Simulation summary

compound; symmetry; method; result
TiNiGeSi; Pmn21; MACE-MPA-0 (machine-learned potential); lowest optical-branch frequency at the BZ center (negative for an imaginary mode) 79.20 1/cm
GaAl3As3Sb; Cm; DFT (LDA); lowest optical-branch frequency at the BZ center (negative for an imaginary mode) 54.16 1/cm
PtPdSi; I-4m2; DFT-PBE; lowest optical-branch frequency at the BZ center (negative for an imaginary mode) 169.1 1/cm
CN2Ti3; P-3m1; PET-OMAD-S (machine-learned potential); lowest optical-branch frequency at the BZ center (negative for an imaginary mode) 189.6 1/cm
C2N3Zr5; C2/m; PET-MAD-S 1.6 (machine-learned potential); lowest optical-branch frequency at the BZ center (negative for an imaginary mode) 168.3 1/cm
N2OTi2; Cmc21; DFT-PBE; "lowest optical-branch frequency at the BZ center (negative for an imaginary mode) 113.9 1/cm; one-third of the trace of the high-frequency dielectric tensor 5.993; directionally averaged long-wavelength refractive index 2.448"
Y2AlSnSi2; C2/m; revPBE; lowest optical-branch frequency at the BZ center (negative for an imaginary mode) 95.67 1/cm
BiLa4Sb; I4mm; DFT-PBE; lowest optical-branch frequency at the BZ center (negative for an imaginary mode) 50.69 1/cm
Hg2SSe; P3m1; DFT-PBEsol; lowest optical-branch frequency at the BZ center (negative for an imaginary mode) 21.93 1/cm
Sr2ScVO6; I4/m; DFT-PBEsol; "lowest optical-branch frequency at the BZ center (negative for an imaginary mode) 36.85 1/cm; one-third of the trace of the high-frequency dielectric tensor 6.548; directionally averaged long-wavelength refractive index 2.559"
Hg2STe2Zn; Imm2; Stillinger-Weber (force field); lowest optical-branch frequency at the BZ center (negative for an imaginary mode) 46.54 1/cm
Mo3TaTi2; Cmmm; EAM (force field); lowest optical-branch frequency at the BZ center (negative for an imaginary mode) 48.39 1/cm